Calculated properties

cubic Al in Fm-3m, cubic, freestanding [110]-oriented nanowire, 0.46 nm in diameter,, 3 atoms per unit cell, T = 300 K, transport along the wire axis | RPBE on rescaled r2SCAN geometries (remark: not checked against measurements) | Sharvin conductance: 5.00 G₀ | ballistic conductance per unit cross-sectional area: 2.21 ×10¹⁵ S/m² | (G<sub>bal</sub>/A)/(G<sub>bal</sub>/A)_bulk: 1.53 | relative conductivity σ/σ<sub>bulk</sub> (constant-τ approximation, same τ for both): 0.950
addition reaction RuOF<sub>4</sub> + BH<sub>3</sub> → RuH(BH<sub>2</sub>O)F<sub>4</sub> in the gas phase | ωB97M-V on a saddle from the learned potential OrbMol-v2 (remark: not checked against measurements; DFT didn't confirm this saddle) | transition-state energy without ZPE or thermal corrections vs. the free reactants (singlet route, step 1 of 2): 20.1 kJ mol⁻¹ | transition-state energy without ZPE or thermal corrections vs. the free reactants (singlet route, step 2 of 2): -8.2 kJ mol⁻¹
single Pb atom on unsupported 1H-phase TaS<sub>2</sub> monolayer with one Ta atom removed | RPBE on rev-vdW-DF2 geometries (remark: not checked against measurements) | permeation barrier across the sheet, referenced to the landing site: 1.13 eV
otherwise adsorbate-free GaN(11-20) surface, reaction H* + H* → H2(g) (recombinative desorption) at two bonded surface atoms (Ga-H and N-H), 1.14 nm² surface cell | HSE06-D3(BJ)//r2SCAN+rVV10 (remark: r2SCAN+rVV10 missed its lab check on barriers) | reaction barrier: 2.14 eV | reverse barrier from the adsorbed products: 1.02 eV
rutile cell of 8 TiO<sub>2</sub> formula units in which 1 Gd and 1 Ta occupy Ti sites, most stable configuration found, cell and ions fully relaxed, P1 symmetry, ideal rutile axes (a ≤ b) | r2SCAN+rVV10 (remark: this method missed its lab check; the cell is polar, so this may be a frozen ferroelectric's response; undoped rutile TiO2 comes out much too soft) | soft-mode frequency ω<sub>s</sub> in the a direction: 40 cm⁻¹ | polar soft-mode frequency ω<sub>SM</sub> along b: 40 cm⁻¹ | soft-mode frequency ω<sub>s</sub> in the c direction: 85 cm⁻¹ | relative contribution of the soft mode to the lattice dielectric constant along a: 0.22 | relative contribution of the soft mode to the lattice dielectric constant along b: 0.34 | soft-mode fraction of the ionic dielectric constant along c: 0.25
monoclinic ordered Hf<sub>0.5</sub>Zr<sub>0.5</sub>O<sub>2</sub> in Pc, monoclinic, Fe incorporated on the Hf sublattice (FeHf), polar orthorhombic phase, Hf and Zr in alternate (001) planes, charge 0, spin 3, about C1 symmetry, nucleus: O with 1 Fe at 2.09 Å, 1 Hf at 2.31 Å and 1 Zr at 2.32 Å, 2.09 Å from the atom with the most spin | PBEsol on HSE06 geometries (remark: a lower, rearranged state exists; not a gapped ground state in this method) | isotropic hyperfine interaction with the oxygen-17 nucleus: -11.6 MHz | ¹⁷O anisotropic hfi parameter (A∥ − a)/2: -13.2 MHz | e²qQ/h for ¹⁷O: -8.11 MHz | site spin magnetisation (Voronoi-cell integration): 0.700 electrons
Rh(111) with a top layer of composition Rh0.75Mo0.25 | r2SCAN+rVV10 (remark: the slab's magnetism may be an artefact; the added element's arrangement is assumed) | electron work function: 5.2 eV
reduced-density amorphous InGaZnO<sub>4</sub> (ρ = 4.75 g cm⁻³), O atom (neighbours Ga at 1.89 Å (which has 4 O), Zn at 2.00 Å (2 O), Zn at 2.13 Å (4 O), In at 2.21 Å (5 O); 2.5 Å from the defect) at an O vacancy (charge 0; the missing O was bonded to 2 In and 1 Zn; nearest metals Zn at 1.6 Å, In at 1.9 Å, In at 2.5 Å, Ga at 3.0 Å and Ga at 3.5 Å) | DFT-r2SCAN (remark: not checked against measurements; a learned potential made the glass; with the core hole its sign may differ) | O 1s binding energy shift in the initial-state approximation, relative to the O mean in the pristine film: 0.36 eV | ΔE<sub>B</sub>(O 1s, initial state) with respect to the same site in the defect-free cell: 0.50 eV